Computed values

Ca on In's site in bixbyite In2O3 (space group Ia-3) (charge -1, on the In site with 6 O at 2.18 Å, atom: In with 6 O at 2.14 to 2.26 Å, 3.4 Å from the defect) was studied in DFT (r2SCAN), where its net Bader charge on In in the ground state equals 1.92 e and its Bader charge difference Δq of In (defective minus pristine crystal) equals -0.01 e.

Within DFT (LDA), an α-In2Se3-type In2S3 monolayer (+1% in-plane biaxial strain, relaxed starting from a polar phase, metal coordination number 4 in the lower sublayer and 6 in the upper) (remark: not checked against measurements; another form is lower than the polar one) is found to have a vacuum-aligned VBM (upper-side vacuum) of -7.216 eV and a vacuum-aligned CBM (top-side vacuum reference) of -6.117 eV.

gaseous AlCl3 (name: aluminium trichloride) was studied in ωB97X-D3(BJ), where its mode 1 harmonic frequency (6 modes sorted low to high) equals 145 cm⁻¹, its mode 2 harmonic frequency (6 modes sorted low to high) equals 145 cm⁻¹, its mode 3 harmonic frequency (6 modes sorted low to high) equals 206 cm⁻¹, its mode 4 harmonic frequency (6 modes sorted low to high) equals 393 cm⁻¹, its mode 5 harmonic frequency (6 modes sorted low to high) equals 636 cm⁻¹ and its mode 6 harmonic frequency (6 modes sorted low to high) equals 637 cm⁻¹.

Within DFT-PBEsol, 6-atom Sn cluster on H-passivated Si(111) with one H per surface Si atom (lowest-energy structure found, unreacted with the surface) (remark: the same calculation in r2SCAN+rVV10 missed its lab check; the program warned about an electronic state; a cluster changed between flat and heaped in this method; the flat form isn't level) is found to have an energy released per atom on forming the adsorbed cluster from free gas-phase atoms (positive if exothermic) of 2.94 eV.